DFT results

formula	symmetry	system	theory	remark	result
HfSSe	-	2D sheet	PBEsol	-	electron affinity 5.1 eV
LaNb$_{2}$O$_{6}$	C2/m	-	TM	doubtful: it includes the strain energy of another functional's geometry	formation energy -3.0 eV/atom
BaCu$_{2}$P$_{4}$	Fddd	-	r2SCAN	-	density of states within about 0.4 eV of the Fermi level 0.148 states/eV per atom
Nb$_{2}$Pt$_{9}$Au	P4/mmm	neutral Pt antisite on the Nb site, 24-atom cell	r2SCAN	-	density of states within about 0.4 eV of the Fermi level 0.816 states/eV per atom
Pb$_{5}$SSe$_{2}$Te$_{2}$	Immm	neutral Se vacancy, 30-atom cell, from the pure elements	optB88-vdW	doubtful: it includes the strain energy of another functional's geometry	formation energy 2.5 eV
Sc$_{4}$Ir$_{2}$Rh	R-3m	(0001)-oriented surface, 14.6 Å film	PBEsol	-	work function 2.9 eV
NbW$_{4}$S$_{5}$Se$_{5}$	-	As atom occupying a Se lattice site (site 1 of 5) in a sheet, 1 in 10	r2SCAN	-	lattice constant a 3.283 Å; lattice constant b 28.52 Å; height between the outermost atoms 3.641 Å; mean distance from the doped site to its 3 nearest neighbours 2.550 Å; change in area per atom 0.025 %
fcc NpH$_{2}$	-	Zr atom occupying a Np lattice site, 1 in 8	HSE06	not the ground state; doubtful: the cells may be in different spin or electronic states, so their differences needn't come from the stated change	density of states within about 0.4 eV of the Fermi level 0.170 states/eV per atom; spin polarisation near the Fermi level -24.32 %; net spin moment of the cell 28.97 μB; largest spin moment on one atom 3.165 μB
Y$_{3}$Ir$_{2}$Pd	C2/m	-	PBEsol	-	density of states within about 0.4 eV of the Fermi level 0.453 states/eV per atom
Cd$_{2}$HgSe$_{2}$Te	Imm2	(100)-oriented surface, 11.0 Å film	Stillinger-Weber (force field)	-	surface energy 0.6 J/m2
La$_{2}$VIr$_{4}$Si$_{3}$	P-4m2	neutral Ir vacancy (site 2 of 3), 30-atom cell, from the pure elements	PET-OMat-S (machine-learned potential)	-	formation energy 2.6 eV
Nb3C2	R-3c	-	r2SCAN	-	lattice constant a 5.476 Å; lattice constant c 15.04 Å
SrNiIn4	Cmcm	(110) surface, 12.9 Å film	PBEsol	-	work function 3.5 eV
MoCo$_{5}$	R-3c	-	N12	-	density of states within about 0.4 eV of the Fermi level 1.410 states/eV per atom; spin polarisation near the Fermi level -28.61 %; largest spin moment on one atom 1.054 μB
In2AlN2As	Imm2	(100) surface, 9.2 Å film	r²SCAN+SOC	-	computed smallest direct gap 1.022 eV
ZrVS4	Pc	-	HSE03	doubtful	computed band gap 0.2 eV